Task: estimate the PBEsol result for tetrarooseveltite (bismuth(III) arsenate).
Answer: mean LO-phonon energy ELO 49 meV

Q: What does HSE06 give for Ba2Mg(BO3)2 (R-3m)?
A: The theoretical minimum direct energy gap is 6.61 eV.